According to r2SCAN with semicore states, a Zn atom (bonded to 4 O at 1.90 to 2.25 Å) in amorphous InGaZnO4 (defect-free, quenched sample 4) (remark: such values missed their lab check; a learned potential made the glass; the sign means little, as η is near 1) has a ⁶⁷Zn quadrupole coupling C_Q (eQV_zz/h) of -28.6 MHz.